Relaxed structures from a DFT study of Li on Ga's site next to Zr on Ga's site in Ga2O3 (C2/m); on the Ga site with 4 O at a mean 1.84 Å and the Ga site with 6 O at a mean 2.00 Å

They can include metastable forms, forms that only their symmetry keeps from distorting, and reference structures, such as a clean host or a free molecule. Many lattices were held, and may come from another functional. Learned potentials proposed many of the starting structures, and made any amorphous part.

A supercell with the defect (66 Ga, 1 Li, 102 O and 1 Zr atoms, charge +1, net moment 2 μB), relaxed in HSE06:
170
Lattice="-3.3507 -4.5598 -11.2842 -1.3888 -12.1593 5.641 -10.8679 6.0797 -5.6454" pbc="T T T"
Ga -13.521 -1.516 -15.265
Ga -13.517 1.515 -15.272
O -13.068 -4.559 -13.488
O -13.057 -1.521 -13.494
O -13.073 1.507 -13.5
Ga -10.167 -3.033 -12.965
Ga -10.17 0.011 -12.955
O -9.193 -1.515 -12.658
O -9.2 -4.557 -12.623
Ga -13.414 -6.082 -12.342
Ga -13.416 -3.033 -12.35
Ga -13.403 -0.009 -12.337
O -11.511 -6.083 -11.661
O -11.513 -3.046 -11.662
O -5.399 -4.559 -11.619
O -11.51 -0.014 -11.649
O -13.553 -7.576 -10.905
O -7.449 -6.077 -10.919
O -13.562 -4.587 -10.906
O -7.454 -3.053 -10.911
O -13.559 -1.538 -10.925
Ga -11.656 -7.665 -10.305
Ga -11.669 -4.525 -10.325
Ga -11.667 1.459 -10.253
Ga -11.685 -10.659 -10.235
Ga -5.563 -6.078 -10.218
Ga -5.564 -3.037 -10.222
Ga -11.677 -1.53 -10.243
O -9.776 -7.596 -9.907
O -3.642 -6.079 -9.931
O -9.772 -1.536 -9.915
O -9.758 1.518 -9.905
O -9.807 -4.584 -9.828
Ga -8.78 -9.126 -9.621
Ga -8.769 -6.091 -9.609
Ga -8.786 -3.053 -9.619
Ga -8.779 -0.018 -9.626
O -12.044 -12.163 -9.081
O -12.02 -9.128 -9.103
O -5.9 -7.596 -9.072
O -11.943 -6.084 -9.082
O -5.898 -4.559 -9.069
O -12.011 -3.066 -9.091
O -5.895 -1.519 -9.074
O -12.019 -0.027 -9.077
O -12.027 2.961 -9.029
O -8.311 -12.17 -7.856
O -8.288 -9.132 -7.864
O -8.296 -6.066 -7.849
O -8.34 -3.057 -7.844
O -8.329 -0.015 -7.85
Ga -5.444 -13.67 -7.305
Ga -5.44 -10.639 -7.306
Ga -11.495 -9.075 -7.339
Ga -5.449 -7.604 -7.298
Ga -5.406 -4.565 -7.308
Ga -11.621 -3.027 -7.319
Ga -5.429 -1.513 -7.3
Ga -11.563 -0.012 -7.301
Li -11.605 -6.143 -7.167
Ga -11.559 3.007 -7.245
O -10.58 4.554 -7.051
O -4.449 -12.157 -7.013
O -10.565 -10.643 -7.031
O -4.45 -9.121 -7.012
O -10.548 -7.607 -6.965
O -4.44 -6.093 -7.015
O -4.44 -3.037 -7.028
O -10.587 -1.539 -7.021
O -10.566 1.498 -6.999
O -10.568 -4.545 -6.918
Ga -8.671 -13.678 -6.689
Ga -8.656 -10.644 -6.705
Ga -8.709 -7.607 -6.718
Ga -8.569 -4.571 -6.673
Ga -2.544 -3.054 -6.72
Ga -8.669 -1.529 -6.689
Ga -8.658 1.503 -6.681
O -6.781 -13.695 -6.007
O -6.768 -10.658 -6.007
O -12.894 -9.158 -6.049
O -6.785 -7.603 -6.009
O -6.731 -4.552 -6.002
O -6.771 -1.521 -6.008
O -6.78 1.514 -6.002
O -13.005 -6.01 -5.945
O -8.831 -12.175 -5.283
O -8.795 -9.158 -5.285
O -8.775 -6.051 -5.296
O -2.686 -4.567 -5.279
O -8.809 -3.035 -5.281
O -2.781 -1.559 -5.28
O -8.834 -0.008 -5.28
O -8.837 3.042 -5.283
Ga -6.949 -12.16 -4.598
Ga -6.935 -9.12 -4.611
Zr -13.023 -7.561 -4.586
Ga -6.909 -6.095 -4.603
Ga -6.937 -3.043 -4.591
Ga -6.953 0 -4.603
Ga -6.955 3.039 -4.596
O -11.105 -4.561 -4.445
O -5.03 -15.206 -4.276
O -5.036 -12.165 -4.274
O -5.032 -9.11 -4.283
O -5.012 -6.085 -4.271
O -5.043 -3.063 -4.26
O -11.155 -1.51 -4.282
O -5.053 0.011 -4.258
O -11.162 1.528 -4.268
O -11.026 -7.605 -4.212
Ga -4.054 -13.686 -3.982
Ga -4.068 -10.635 -3.993
Ga -10.075 -9.171 -3.966
Ga -4.03 -7.604 -3.978
Ga -10.067 -6.044 -3.996
Ga -4.025 -4.565 -3.979
Ga -10.162 -3.021 -4
Ga -4.108 -1.524 -3.971
Ga -10.173 0.01 -3.981
O -7.286 -10.64 -3.44
O -7.298 -7.6 -3.443
O -7.289 -4.571 -3.446
O -7.278 -1.521 -3.439
O -7.299 1.518 -3.441
O -3.576 -13.666 -2.209
O -3.591 -10.614 -2.227
O -9.692 -9.137 -2.186
O -3.577 -7.598 -2.206
O -9.718 -6.064 -2.211
O -3.583 -4.558 -2.203
O -9.729 -3.045 -2.221
O -3.586 -1.516 -2.21
O -3.604 1.519 -2.2
Ga -6.835 -10.636 -1.666
Ga -6.839 -7.593 -1.671
Ga -6.81 -4.563 -1.684
Ga -6.819 -1.519 -1.671
O -5.833 -12.148 -1.374
O -5.856 -9.112 -1.381
O -5.836 -6.083 -1.381
O -11.945 -4.534 -1.366
O -5.838 -3.039 -1.372
Ga -3.924 -12.122 -1.082
Ga -10.052 -7.604 -1.054
Ga -10.046 -4.558 -1.052
Ga -3.959 -9.103 -1.047
Ga -3.928 -6.076 -1.047
Ga -3.929 -3.04 -1.045
Ga -3.932 0.001 -1.043
O -2.055 -9.098 -0.371
O -8.175 -7.591 -0.368
O -2.038 -6.073 -0.362
O -8.161 -4.559 -0.391
O -2.046 -3.036 -0.346
O -10.225 -6.076 0.346
O -4.131 -10.59 0.369
O -4.095 -7.589 0.363
O -4.096 -4.555 0.361
Ga -2.229 -10.589 1.001
Ga -2.204 -7.576 1.044
Ga -2.211 -4.554 1.058
O -6.441 -9.106 1.376
O -6.425 -6.079 1.362
Ga -5.457 -10.625 1.668
Ga -5.437 -7.596 1.659
O -2.504 -9.109 2.195
O -2.542 -6.074 2.206
O -2.534 -12.068 2.301
Ga -2.068 -12.131 4.076
